First-principles data

Q: What does r²SCAN on r²SCAN+rVV10 geometries give for a substrate-free ZrO2 film 8 cation layers thick, cut parallel to the (100) plane of the tetragonal P42/nmc crystal (indices for (a, b, c) = (3.6, 3.6, 5.2) Å, 2 H2O(ads) per 37 Å² on each side) (remark: not checked against measurements)?
A: The energy measured from the monoclinic (P21/c) bulk and a reservoir of free H2O at 0 K is 132.5 meV per cation and the E(parent bulk) − E(monoclinic P21/c bulk) is 79.8 meV per cation.

Task: estimate the LDA on r²SCAN+rVV10 geometries result for a freestanding (100)-oriented Hf0.5Zr0.5O2 thin film 2 cation layers thick, cut from the ferroelectric orthorhombic Pca2_1 phase (spontaneous polarization along c, Hf/Zr/Hf/Zr plane sequence, top and bottom surfaces each with 2 H2O added per 26 Å²) (remark: not checked against measurements).
Answer: energy measured from the monoclinic (P21/c) bulk and a reservoir of free H2O at 0 K -341.6 meV per cation and E(parent bulk) − E(monoclinic P21/c bulk) 43.3 meV per cation

Task: estimate the one-shot HSE06 on r²SCAN+rVV10 orbitals and geometries result for an unsupported 6-cation-layer HfO2 (100) slab cleaved from the monoclinic P21/c phase (H2O uptake: 1 per 27 Å² per face) (remark: not checked against measurements).
Answer: energy measured from the monoclinic (P21/c) bulk and a reservoir of free H2O at 0 K 219.8 meV per cation